Computed values

1. tetragonal Cu₄HfTe₄ in I4̄2m, tetragonal: r2SCAN volume 24.7 Å³ per atom
2. CsCl-type cobalt monosilicide: HSEsol magnetic moment 0.48 μB per atom